r²SCAN run on BePd2IrMn2 (P4/mmm) finished: ρ_calc = 11.00 g/cm^3, formation energy with respect to competing phases = 138 meV per atom, crystal binding energy relative to isolated atoms = 4.69 eV/atom, density of states at the Fermi level = 0.39 per eV per atom